Relaxed structures from a DFT study of these cases:
- an Al dangling bond (backed by three N) with added Cl near the interface of Si3N4 on the polar faces of Al0.25Ga0.75N
- an Al dangling bond (backed by three N) near the interface of Si3N4 on the polar faces of Al0.25Ga0.75N

They can include metastable forms and reference structures, such as a clean host or a free molecule. Learned potentials proposed many of the starting structures, and made any amorphous part.

A periodic cell (Al20ClGa55H20N146Si50), relaxed in r2SCAN:
292
Lattice="11.4786 0 0 -0.4415 11.4701 0 -0.3003 -0.2072 23.7841" pbc="T T T"
H 7.261 10.321 0.011
N 10.196 1.204 0.474
N 0.042 6.634 0.538
N 9.175 4.41 0.681
N 6.991 1.985 0.772
N 3.832 2.719 0.836
N 0.749 3.525 0.839
N 6.094 5.035 0.769
N 2.126 8.901 0.823
N 10.562 9.684 0.804
N 4.305 11.082 0.777
N 1.635 0.421 0.936
N 3.103 5.809 0.933
N 8.303 7.375 0.908
N 5.243 8.045 0.895
N 7.466 10.426 0.994
Ga 8.741 2.502 1.236
Al 0.405 1.682 1.347
Ga 10.138 7.861 1.316
Al 9.248 10.97 1.298
Ga 6.537 0.283 1.411
Ga 3.359 0.897 1.427
Ga 5.69 3.194 1.385
Ga 2.579 4.103 1.447
Ga 10.952 4.877 1.394
Ga 7.837 5.579 1.44
Al 4.764 6.274 1.44
Ga 1.793 7.052 1.36
Al 0.84 10.19 1.394
Ga 6.985 8.635 1.528
Ga 3.902 9.331 1.48
N 8.788 2.52 3.242
N 9.226 10.941 3.214
N 0.357 1.758 3.261
N 5.663 3.328 3.342
N 10.964 4.851 3.304
N 10.101 7.844 3.275
N 0.861 10.077 3.305
N 6.527 0.21 3.355
N 3.491 0.957 3.372
N 2.574 4.062 3.393
N 7.824 5.554 3.359
N 4.824 6.333 3.36
N 1.735 7.115 3.355
N 6.946 8.615 3.436
N 3.898 9.32 3.404
Ga 1.683 0.447 3.899
Ga 10.095 1.244 3.924
Ga 6.993 2.017 3.913
Ga 9.2 4.294 3.935
Al 3.042 5.835 3.91
Ga 10.545 9.65 3.905
Ga 7.452 10.436 3.949
Ga 3.904 2.76 3.966
Ga 0.804 3.523 3.95
Al 6.086 5.062 3.961
Ga -0.032 6.615 3.976
Ga 8.331 7.348 3.964
Al 5.216 8.081 4.001
Al 2.139 8.856 3.976
Ga 4.346 11.143 4.013
N 6.105 5.048 5.846
N 2.999 5.85 5.835
N 1.693 0.462 5.874
N 10.091 1.231 5.877
N 6.979 1.96 5.879
N 3.897 2.759 5.905
N 0.773 3.551 5.906
N 9.249 4.311 5.881
N -0.03 6.565 5.926
N 8.333 7.365 5.9
N 5.191 8.131 5.88
N 2.168 8.85 5.875
N 10.532 9.649 5.851
N 7.417 10.456 5.898
N 4.373 11.126 5.962
Al 6.548 0.215 6.513
Ga 3.466 0.968 6.522
Ga 0.382 1.743 6.527
Ga 8.748 2.512 6.476
Ga 5.668 3.265 6.518
Ga 2.574 4.058 6.498
Al 10.977 4.812 6.5
Ga 7.87 5.565 6.486
Ga 4.773 6.324 6.508
Al 1.722 7.098 6.479
Ga 10.111 7.876 6.517
Ga 6.974 8.647 6.494
Al 3.893 9.367 6.509
Ga 0.829 10.135 6.509
Ga 9.206 10.909 6.509
N 6.542 0.22 8.416
N 8.733 2.524 8.408
N 10.982 4.803 8.395
N 7.823 5.561 8.422
N 1.726 7.096 8.37
N 6.942 8.629 8.438
N 3.921 9.331 8.399
N 3.445 1.008 8.474
N 0.412 1.706 8.511
N 5.629 3.292 8.476
N 2.617 4.015 8.458
N 4.826 6.32 8.468
N 10.103 7.913 8.458
N 0.843 10.172 8.469
N 9.204 10.901 8.454
Ga 10.04 1.236 9.014
Ga 9.192 4.318 9.015
Al 6.105 5.038 9.044
Ga -0.041 6.612 9.018
Ga 8.313 7.365 9.008
Al 5.22 8.094 9.023
Ga 4.318 11.136 9.048
Al 1.746 0.431 9.06
Ga 6.972 2.004 9.079
Al 3.899 2.76 9.08
Ga 0.845 3.547 9.073
Ga 3.022 5.819 9.084
Ga 2.153 8.86 9.102
Ga 7.424 10.41 9.077
Ga 10.561 9.696 9.166
N 1.722 0.429 10.936
N 10.02 1.309 10.934
N 9.19 4.316 10.941
N 6.125 5.005 10.939
N -0.018 6.644 10.941
N 8.342 7.386 10.917
N 5.209 8.089 10.911
N 3.899 2.768 10.981
N 2.96 5.84 11.034
N 7.429 10.419 11.042
N 4.272 11.051 10.987
N 7.031 1.988 11.053
N 0.818 3.502 11.084
N 2.175 8.813 11.074
N 10.558 9.759 11.18
Al 0.357 1.688 11.294
Ga 10.962 4.869 11.515
Ga 6.46 0.176 11.596
Al 8.781 2.581 11.563
Ga 5.661 3.231 11.622
Ga 7.859 5.625 11.579
Ga 4.78 6.275 11.555
Ga 10.098 7.909 11.596
Ga 6.983 8.602 11.56
Al 3.926 9.273 11.6
Ga 3.458 0.962 11.665
Al 1.667 7.077 11.675
Ga 9.143 11.046 11.732
Ga 2.605 4.052 11.778
Ga 0.937 10.143 11.855
H 3.558 1.081 13.239
Cl 0.152 0.958 13.28
N 6.067 0.044 13.432
N 8.959 2.923 13.384
N 10.801 5.192 13.446
N 6.978 8.275 13.447
N 8.08 5.76 13.494
N 4.999 6.11 13.454
N 1.395 7.154 13.548
N 9.992 7.812 13.49
N 4.058 8.697 13.553
N 5.566 3.143 13.732
N 2.942 4.266 13.664
N 8.978 -0.02 13.814
N 1.568 9.836 13.841
H 6.54 3.401 13.934
H -0.008 4.529 13.868
Si 9.155 4.551 13.929
H 4.258 9.632 13.948
Si 8.396 7.409 14.005
Si 5.486 7.619 14.043
Si -0.211 6.84 14.117
Si 4.546 4.659 14.216
Si 2.381 8.349 14.323
H 9.275 10.939 14.347
H 0.446 2.65 14.358
Si 5.624 1.368 14.489
Si 6.929 11.185 14.493
Si 8.849 1.708 14.586
N 0.55 3.4 15.038
Si 2.176 3.895 15.14
N 7.264 1.392 15.17
Si 0.893 10.594 15.155
N 1.548 0.774 15.538
N 9.201 4.316 15.599
N 10.663 10.645 15.592
N 3.378 2.735 15.727
N 8.465 7.857 15.714
N 4.672 0.474 15.8
N 10.086 1.831 15.828
N 5.694 7.65 15.755
N 6.574 10.174 15.795
N 4.703 4.843 15.949
N -0.386 6.79 15.873
N 2.819 8.033 16.008
Si 10.606 3.455 16.053
Si -0.105 0.797 16.216
Si 3.051 1.18 16.209
H 9.026 5.11 16.199
N 1.948 5.252 16.262
Si 7.036 8.588 16.299
Si 9.802 7.583 16.757
Si 4.378 7.925 16.75
N 1.27 9.962 16.781
Si 5.268 10.859 16.797
H 6.434 2.077 16.943
Si 4.546 3.356 16.856
Si 0.496 5.752 17.015
Si 3.441 5.401 17.065
Si -0.364 10.18 17.197
N 4.246 9.568 17.4
N 11.064 4.212 17.487
Si 2.513 9.14 17.475
N 5.708 2.38 17.6
H 6.81 6.039 17.698
N 10.282 8.905 17.822
N -0.128 0.3 17.927
N 2.646 1.351 17.858
N 9.396 6.431 17.948
N 6.86 0.12 18.043
N 4.058 6.705 17.963
N 7.083 8.766 18.014
N 3.5 4.013 18.071
H 2.029 0.639 18.22
H 8.767 2.128 18.496
N 0.606 6.745 18.454
Si 7.927 5.988 18.654
Si 7.374 10.356 18.747
Si 2.678 2.749 18.826
Si 10.062 3.881 18.928
Si 5.931 1.278 19.022
N 9.644 2.199 19.008
N 8.355 4.425 19.204
Si 10.565 6.51 19.232
N 2.114 8.839 19.215
Si 10.358 0.676 19.317
N 8.972 10.664 19.392
Si 10.105 9.289 19.522
Si 6.498 8.122 19.579
Si 4.273 6.278 19.686
N 4.98 -0.049 19.821
N 1.282 3.028 19.831
Si 1.604 7.263 19.811
N 10.925 4.98 19.948
N 3.789 2.33 20.037
N 5.428 4.907 20.032
N 2.564 5.856 20.14
N 7.497 6.86 20.106
N 4.892 7.922 20.138
N 6.398 2.479 20.246
N 9.902 7.761 20.189
N 6.633 9.752 20.18
Si 7.111 4.047 20.302
N 2.141 0.315 20.389
Si 1.12 4.653 20.479
N -0.027 9.881 20.475
Si 1.719 10.061 20.452
Si 4.899 3.379 20.635
Si 3.773 0.753 20.663
Si 4.782 9.739 20.666
Si 1.127 1.595 20.921
N 10.988 0.93 21.024
H -0.384 10.695 20.99
Si 8.691 7.369 21.331
N 0.709 7.368 21.43
H 0.17 8.235 21.388
N 3.143 9.877 21.543
Si 7.262 10.095 21.776
N 8.366 0.285 22.021
N 7.35 4.325 22.041
N 0.774 4.831 22.192
N 9.545 6.029 22.226
N 8.205 8.746 22.18
N 4.076 0.947 22.342
N 4.517 3.659 22.289
N 5.534 10.152 22.269
H 7.561 0.827 22.359
Si 9.805 1.259 22.384
N 1.669 2.302 22.403
N 10.107 3.039 22.382
H 5.483 6.154 22.398
Si -0.164 6.243 22.505
Si 8.959 4.406 22.692
Si 5.771 4.763 22.803
Si 4.052 10.832 22.814
Si 3.425 2.42 22.899
Si 0.369 3.352 22.901
H 1.904 8.671 23.585
H 10.206 9.452 23.564
H 7.943 7.328 23.681
H 4.972 7.895 23.658

A periodic cell (Al20ClGa55H20N146Si50), relaxed in HSE06:
292
Lattice="11.4786 0 0 -0.4415 11.4701 0 -0.3003 -0.2072 23.7841" pbc="T T T"
H 7.283 10.318 0.013
N 10.197 1.204 0.474
N 0.038 6.633 0.532
N 9.174 4.41 0.679
N 6.992 1.984 0.793
N 3.831 2.718 0.833
N 0.749 3.525 0.837
N 6.093 5.033 0.767
N 2.123 8.902 0.833
N 10.561 9.684 0.816
N 4.305 11.077 0.77
N 8.304 7.376 0.911
N 5.243 8.043 0.904
N 1.635 0.419 0.952
N 3.101 5.809 0.954
N 7.469 10.422 0.998
Ga 8.742 2.502 1.239
Ga 10.138 7.86 1.322
Al 9.249 10.971 1.308
Ga 6.538 0.277 1.412
Ga 3.363 0.895 1.426
Al 0.405 1.681 1.351
Ga 5.687 3.195 1.387
Ga 2.578 4.099 1.45
Ga 10.951 4.876 1.389
Ga 7.835 5.579 1.438
Al 4.763 6.271 1.447
Ga 1.788 7.053 1.363
Al 0.838 10.19 1.41
Ga 6.985 8.632 1.534
Ga 3.9 9.328 1.484
N 8.79 2.519 3.245
N 9.225 10.939 3.223
N 0.356 1.759 3.265
N 5.661 3.326 3.344
N 10.963 4.85 3.301
N 10.099 7.841 3.281
N 0.861 10.075 3.317
N 6.526 0.207 3.357
N 3.493 0.956 3.373
N 2.573 4.058 3.396
N 7.824 5.552 3.359
N 4.825 6.331 3.366
N 1.731 7.114 3.357
N 6.946 8.614 3.441
N 3.897 9.32 3.408
Ga 1.685 0.448 3.899
Ga 10.094 1.244 3.927
Ga 6.993 2.015 3.91
Ga 9.2 4.293 3.936
Al 3.04 5.833 3.907
Ga 10.544 9.646 3.91
Ga 3.904 2.759 3.969
Ga 0.801 3.525 3.951
Al 6.087 5.059 3.964
Ga -0.034 6.612 3.98
Ga 8.328 7.345 3.968
Al 5.215 8.079 4.005
Al 2.14 8.852 3.981
Ga 7.449 10.435 3.953
Ga 4.346 11.141 4.017
N 6.105 5.046 5.849
N 2.999 5.847 5.834
N 1.693 0.461 5.875
N 10.091 1.229 5.88
N 6.979 1.959 5.879
N 3.896 2.756 5.908
N 0.772 3.549 5.908
N 9.248 4.308 5.883
N -0.032 6.563 5.929
N 8.332 7.363 5.904
N 5.192 8.129 5.884
N 2.167 8.848 5.879
N 10.531 9.647 5.857
N 7.417 10.454 5.902
N 4.372 11.125 5.965
Al 6.548 0.213 6.514
Ga 3.464 0.966 6.525
Ga 0.382 1.74 6.528
Ga 8.748 2.509 6.478
Ga 5.667 3.262 6.518
Ga 2.572 4.056 6.497
Al 10.976 4.809 6.503
Ga 7.869 5.562 6.488
Ga 4.772 6.322 6.506
Al 1.722 7.094 6.479
Ga 10.11 7.874 6.521
Ga 6.973 8.646 6.496
Al 3.894 9.364 6.51
Ga 0.829 10.135 6.51
Ga 9.205 10.908 6.512
N 6.541 0.218 8.419
N 8.732 2.52 8.41
N 10.981 4.8 8.398
N 7.822 5.558 8.424
N 1.725 7.093 8.371
N 6.941 8.627 8.441
N 3.92 9.328 8.401
N 3.445 1.004 8.477
N 0.411 1.703 8.512
N 5.628 3.289 8.476
N 2.615 4.013 8.457
N 4.824 6.317 8.467
N 10.101 7.91 8.461
N 0.842 10.17 8.47
N 9.202 10.899 8.458
Ga 10.041 1.233 9.016
Ga 9.191 4.313 9.015
Al 6.103 5.036 9.044
Ga -0.042 6.609 9.016
Ga 8.31 7.362 9.01
Al 5.22 8.09 9.023
Ga 4.318 11.132 9.047
Al 1.744 0.429 9.062
Ga 6.971 2.002 9.078
Al 3.897 2.759 9.08
Ga 0.845 3.543 9.073
Ga 3.021 5.817 9.084
Ga 2.152 8.856 9.099
Ga 7.422 10.408 9.079
Ga 10.559 9.694 9.168
N 1.72 0.425 10.939
N 10.02 1.306 10.936
N 9.19 4.313 10.942
N 6.123 5.001 10.94
N -0.021 6.639 10.941
N 8.34 7.382 10.919
N 5.208 8.083 10.912
N 3.898 2.767 10.981
N 2.958 5.837 11.034
N 7.428 10.416 11.046
N 4.273 11.045 10.987
N 7.029 1.985 11.052
N 0.818 3.499 11.082
N 2.171 8.81 11.07
N 10.555 9.755 11.181
Al 0.356 1.685 11.294
Ga 10.962 4.863 11.514
Ga 6.46 0.172 11.598
Al 8.779 2.579 11.562
Ga 5.66 3.228 11.619
Ga 7.858 5.621 11.578
Ga 4.777 6.271 11.556
Ga 10.096 7.904 11.597
Ga 6.981 8.598 11.562
Al 3.922 9.266 11.594
Ga 3.459 0.958 11.658
Al 1.664 7.075 11.674
Ga 9.143 11.044 11.731
Ga 2.603 4.049 11.777
Ga 0.933 10.139 11.854
H 3.567 1.08 13.239
Cl 0.149 0.953 13.282
N 6.07 0.052 13.435
N 8.957 2.922 13.381
N 10.803 5.186 13.447
N 6.973 8.263 13.448
N 8.081 5.753 13.492
N 5 6.098 13.455
N 1.387 7.156 13.548
N 9.985 7.802 13.49
N 4.052 8.686 13.551
N 5.56 3.138 13.737
N 2.937 4.265 13.665
N 8.976 -0.012 13.819
N 1.566 9.834 13.838
H 6.532 3.397 13.94
H -0.012 4.524 13.874
Si 9.158 4.548 13.923
H 4.256 9.619 13.942
Si 8.39 7.399 14.006
Si 5.481 7.609 14.041
Si -0.218 6.835 14.114
Si 4.538 4.65 14.219
Si 2.377 8.349 14.32
H 0.452 2.64 14.372
H 9.273 10.952 14.353
Si 5.623 1.373 14.491
Si 6.927 11.196 14.499
Si 8.85 1.712 14.586
N 0.552 3.397 15.043
Si 2.176 3.901 15.145
N 7.264 1.396 15.173
Si 0.893 10.595 15.151
N 1.551 0.774 15.537
N 9.204 4.311 15.592
N 10.666 10.65 15.588
N 3.376 2.74 15.727
N 8.459 7.851 15.713
N 4.673 0.484 15.799
N 10.091 1.833 15.825
N 5.689 7.65 15.753
N 6.571 10.177 15.793
N -0.394 6.784 15.87
N 4.69 4.843 15.952
N 2.817 8.033 16.007
Si 10.607 3.456 16.05
Si -0.101 0.798 16.21
Si 3.052 1.185 16.209
H 9.025 5.102 16.194
N 1.94 5.252 16.268
Si 7.031 8.589 16.291
Si 4.376 7.928 16.747
Si 9.798 7.58 16.754
N 1.267 9.962 16.773
Si 5.267 10.863 16.794
H 6.415 2.065 16.941
Si 4.536 3.357 16.858
Si 0.482 5.751 17.015
Si 3.432 5.403 17.066
Si -0.365 10.181 17.191
N 4.24 9.571 17.388
N 11.055 4.218 17.485
Si 2.51 9.138 17.465
N 5.694 2.374 17.597
H 6.807 6.046 17.702
N 10.279 8.904 17.813
N -0.13 0.298 17.921
N 2.64 1.36 17.854
N 9.397 6.428 17.948
N 6.846 0.122 18.042
N 4.052 6.709 17.961
N 7.076 8.77 18.009
N 3.499 4.018 18.077
H 2.024 0.647 18.215
N 0.6 6.747 18.448
H 8.764 2.135 18.515
Si 7.928 5.992 18.656
Si 7.366 10.359 18.74
Si 2.68 2.749 18.829
Si 10.06 3.889 18.925
Si 5.915 1.284 19.02
N 9.651 2.205 19.004
N 8.354 4.43 19.208
Si 10.563 6.515 19.233
N 2.113 8.838 19.205
Si 10.36 0.679 19.313
N 8.968 10.668 19.38
Si 10.099 9.293 19.509
Si 6.495 8.125 19.572
Si 4.269 6.282 19.68
N 4.98 -0.049 19.82
N 1.287 3.034 19.834
Si 1.598 7.263 19.8
N 10.927 4.984 19.946
N 3.793 2.321 20.034
N 5.423 4.912 20.041
N 2.559 5.86 20.135
N 7.494 6.862 20.104
N 4.891 7.927 20.13
N 6.394 2.489 20.237
N 9.894 7.769 20.185
N 6.631 9.753 20.174
Si 7.104 4.059 20.301
N 2.137 0.317 20.381
Si 1.718 10.062 20.436
Si 1.12 4.661 20.477
N -0.028 9.884 20.454
Si 4.898 3.377 20.635
Si 3.769 0.743 20.664
Si 4.782 9.745 20.658
Si 1.128 1.6 20.917
N 10.989 0.931 21.022
H -0.382 10.696 20.972
Si 8.685 7.371 21.326
N 0.695 7.363 21.41
H 0.152 8.224 21.359
N 3.144 9.89 21.526
Si 7.261 10.092 21.769
N 8.373 0.277 22.026
N 7.347 4.327 22.039
N 0.77 4.831 22.19
N 9.539 6.029 22.22
N 8.195 8.741 22.178
H 7.567 0.823 22.345
N 4.069 0.944 22.342
N 4.515 3.652 22.288
N 5.533 10.153 22.259
Si 9.809 1.255 22.386
N 1.667 2.302 22.402
N 10.106 3.035 22.386
H 5.471 6.149 22.398
Si -0.173 6.239 22.495
Si 8.957 4.405 22.691
Si 5.767 4.759 22.798
Si 4.053 10.831 22.807
Si 3.422 2.418 22.896
Si 0.366 3.35 22.898
H 1.893 8.681 23.597
H 10.211 9.458 23.578
H 7.948 7.332 23.687
H 4.973 7.885 23.669

A periodic cell (Al20ClGa55H20N146Si50), relaxed in HSE06:
292
Lattice="11.4786 0 0 -0.4415 11.4701 0 -0.3003 -0.2072 23.7841" pbc="T T T"
H 7.285 10.313 0.013
N 10.197 1.204 0.472
N 0.037 6.635 0.533
N 9.174 4.411 0.68
N 6.991 1.983 0.79
N 3.83 2.717 0.834
N 0.749 3.525 0.838
N 6.094 5.033 0.771
N 2.122 8.901 0.835
N 10.561 9.683 0.818
N 4.305 11.075 0.77
N 1.635 0.418 0.948
N 8.304 7.375 0.914
N 5.243 8.042 0.906
N 3.101 5.809 0.952
N 7.469 10.421 0.998
Ga 8.739 2.502 1.243
Ga 10.138 7.861 1.328
Al 9.249 10.97 1.311
Ga 6.538 0.277 1.414
Ga 3.361 0.894 1.43
Al 0.406 1.68 1.353
Ga 5.688 3.194 1.391
Ga 10.951 4.875 1.394
Ga 7.835 5.579 1.444
Ga 1.789 7.052 1.368
Al 0.838 10.191 1.413
Ga 2.579 4.099 1.454
Al 4.763 6.271 1.452
Ga 6.985 8.632 1.538
Ga 3.9 9.327 1.488
N 8.789 2.518 3.245
N 9.224 10.938 3.224
N 0.355 1.757 3.266
N 5.661 3.324 3.346
N 10.962 4.849 3.303
N 10.098 7.84 3.284
N 0.86 10.075 3.318
N 6.525 0.206 3.357
N 3.492 0.955 3.374
N 2.572 4.058 3.397
N 7.824 5.551 3.363
N 4.824 6.33 3.369
N 1.73 7.112 3.36
N 6.945 8.612 3.443
N 3.897 9.319 3.41
Ga 1.684 0.446 3.905
Ga 10.093 1.242 3.93
Ga 6.992 2.013 3.917
Ga 9.199 4.291 3.942
Al 3.039 5.832 3.913
Ga 10.542 9.646 3.915
Ga 3.903 2.758 3.973
Ga 0.8 3.523 3.956
Al 6.086 5.057 3.969
Ga -0.035 6.611 3.985
Ga 8.328 7.344 3.975
Al 5.214 8.078 4.009
Al 2.139 8.852 3.985
Ga 7.448 10.434 3.958
Ga 4.345 11.14 4.021
N 2.997 5.845 5.838
N 1.69 0.459 5.879
N 10.088 1.227 5.881
N 6.978 1.956 5.883
N 3.895 2.755 5.91
N 0.77 3.547 5.91
N 9.246 4.305 5.887
N 6.104 5.043 5.853
N -0.035 6.562 5.932
N 8.331 7.361 5.908
N 5.191 8.127 5.886
N 2.165 8.846 5.882
N 10.528 9.646 5.859
N 7.415 10.452 5.904
N 4.371 11.123 5.966
Al 6.547 0.211 6.521
Ga 3.463 0.965 6.528
Ga 0.377 1.739 6.534
Ga 8.748 2.504 6.487
Ga 5.666 3.259 6.524
Ga 2.57 4.053 6.503
Al 10.975 4.807 6.508
Ga 7.868 5.561 6.494
Ga 4.771 6.32 6.511
Al 1.72 7.092 6.484
Ga 10.108 7.874 6.529
Ga 6.972 8.645 6.504
Al 3.893 9.362 6.513
Ga 0.824 10.133 6.516
Ga 9.202 10.907 6.52
N 6.54 0.215 8.423
N 8.732 2.514 8.418
N 10.979 4.798 8.402
N 7.821 5.555 8.429
N 1.722 7.089 8.374
N 6.94 8.625 8.446
N 3.919 9.325 8.402
N 3.443 1.002 8.477
N 0.404 1.701 8.513
N 5.627 3.286 8.48
N 2.613 4.009 8.461
N 4.822 6.313 8.47
N 10.099 7.911 8.468
N 0.835 10.167 8.473
N 9.197 10.898 8.46
Ga 10.036 1.223 9.04
Ga 9.189 4.307 9.021
Al 6.102 5.032 9.049
Ga -0.046 6.608 9.022
Ga 8.309 7.36 9.016
Al 5.219 8.088 9.026
Al 1.74 0.429 9.057
Ga 6.97 1.997 9.089
Al 3.896 2.755 9.085
Ga 0.841 3.538 9.078
Ga 3.019 5.813 9.087
Ga 2.15 8.854 9.096
Ga 7.422 10.408 9.098
Ga 4.318 11.131 9.052
Ga 10.547 9.7 9.187
N 1.713 0.423 10.928
N 9.188 4.309 10.945
N 6.122 4.997 10.944
N -0.024 6.636 10.947
N 8.34 7.378 10.925
N 5.205 8.078 10.914
N 10.022 1.295 10.954
N 3.897 2.763 10.986
N 2.956 5.832 11.037
N 4.267 11.043 10.987
N 7.027 1.981 11.061
N 0.815 3.494 11.087
N 2.17 8.805 11.068
N 7.422 10.412 11.052
N 10.542 9.761 11.196
Al 0.349 1.677 11.297
Ga 10.958 4.858 11.517
Ga 6.459 0.168 11.617
Al 8.784 2.567 11.573
Ga 5.66 3.222 11.625
Ga 7.858 5.616 11.579
Ga 4.777 6.267 11.556
Ga 10.095 7.91 11.598
Ga 6.98 8.6 11.56
Al 3.922 9.266 11.589
Ga 3.45 0.951 11.66
Al 1.663 7.071 11.671
Ga 2.601 4.042 11.778
Ga 0.922 10.138 11.813
Ga 9.112 11.056 11.855
H 3.499 1.068 13.235
Cl 0.195 0.954 13.299
N 6.022 0.031 13.445
N 8.982 2.924 13.385
N 6.975 8.257 13.447
N 10.806 5.187 13.454
N 8.09 5.755 13.494
N 4.999 6.092 13.457
N 1.392 7.151 13.55
N 9.994 7.811 13.499
N 4.059 8.677 13.551
N 8.941 0.016 13.737
N 5.559 3.133 13.747
N 2.933 4.263 13.67
N 1.587 9.822 13.826
H -0.007 4.527 13.874
Si 9.158 4.542 13.929
H 4.269 9.616 13.929
H 6.53 3.395 13.951
Si 8.395 7.399 14.001
Si 5.487 7.601 14.039
Si -0.215 6.83 14.114
Si 4.538 4.644 14.22
Si 2.394 8.334 14.313
H 0.444 2.654 14.362
Si 6.959 11.188 14.441
Si 5.657 1.361 14.499
Si 8.872 1.632 14.515
H 9.874 10.5 15.006
N 0.552 3.385 15.061
Si 2.173 3.903 15.149
Si 0.967 10.599 15.132
N 7.281 1.385 15.169
N 1.568 0.759 15.568
N 9.197 4.32 15.6
N 10.704 10.658 15.583
N 3.368 2.749 15.741
N 8.47 7.87 15.71
N 4.68 0.492 15.811
N 10.094 1.818 15.815
N 5.697 7.646 15.753
N 6.581 10.183 15.773
N -0.393 6.785 15.873
Si 10.588 3.451 16.046
N 4.688 4.848 15.954
N 2.821 8.034 16.008
Si -0.062 0.863 16.231
Si 3.081 1.193 16.226
H 9.041 5.12 16.195
N 1.937 5.253 16.274
Si 7.032 8.602 16.279
Si 4.386 7.93 16.746
Si 9.796 7.57 16.752
N 1.262 9.955 16.757
Si 5.286 10.867 16.776
H 6.42 2.074 16.931
Si 4.541 3.367 16.862
Si 0.478 5.746 17.016
Si 3.432 5.409 17.066
Si -0.339 10.181 17.237
N 4.244 9.578 17.379
N 11.048 4.215 17.483
Si 2.52 9.136 17.456
N 5.703 2.384 17.595
H 6.804 6.047 17.701
N 10.267 8.915 17.805
N -0.123 0.301 17.912
N 2.648 1.372 17.863
N 6.852 0.127 18.038
N 9.393 6.431 17.952
N 4.052 6.715 17.962
N 7.077 8.775 18.003
N 3.505 4.028 18.084
H 2.101 0.632 18.273
H 8.794 2.126 18.448
N 0.592 6.751 18.448
Si 7.922 5.991 18.657
Si 7.364 10.363 18.734
Si 2.684 2.764 18.836
Si 10.057 3.891 18.924
Si 5.923 1.288 19.012
N 9.651 2.203 18.989
N 8.353 4.431 19.21
Si 10.56 6.513 19.236
N 2.107 8.845 19.193
Si 10.357 0.684 19.319
N 8.97 10.673 19.372
Si 10.088 9.294 19.514
Si 6.495 8.13 19.567
Si 4.27 6.285 19.68
N 4.98 -0.041 19.814
N 1.284 3.041 19.832
Si 1.595 7.267 19.796
N 10.924 4.984 19.946
N 3.785 2.331 20.047
N 5.423 4.915 20.044
N 2.557 5.867 20.133
N 7.491 6.867 20.102
N 4.891 7.934 20.126
N 6.391 2.491 20.236
N 9.891 7.77 20.184
N 6.633 9.758 20.171
Si 7.104 4.059 20.304
N 2.138 0.321 20.377
N -0.029 9.893 20.437
Si 1.721 10.066 20.433
Si 1.117 4.666 20.48
Si 4.898 3.381 20.64
Si 3.772 0.749 20.666
Si 4.783 9.751 20.653
Si 1.131 1.608 20.916
N 10.991 0.937 21.015
H -0.381 10.706 20.955
Si 8.681 7.372 21.327
N 0.692 7.368 21.408
H 0.145 8.226 21.357
N 3.144 9.893 21.52
Si 7.26 10.097 21.768
N 8.373 0.281 22.02
N 7.348 4.327 22.04
N 0.768 4.835 22.191
N 9.538 6.032 22.219
N 8.197 8.748 22.173
H 7.566 0.83 22.334
N 4.068 0.944 22.343
N 4.518 3.654 22.293
N 5.531 10.158 22.253
Si 9.807 1.259 22.391
N 1.668 2.306 22.401
N 10.107 3.037 22.384
H 5.476 6.15 22.402
Si -0.174 6.243 22.5
Si 8.957 4.407 22.694
Si 5.769 4.76 22.804
Si 4.053 10.832 22.808
Si 3.424 2.419 22.899
Si 0.366 3.353 22.901
H 1.892 8.68 23.6
H 10.211 9.457 23.58
H 7.949 7.327 23.689
H 4.971 7.882 23.671
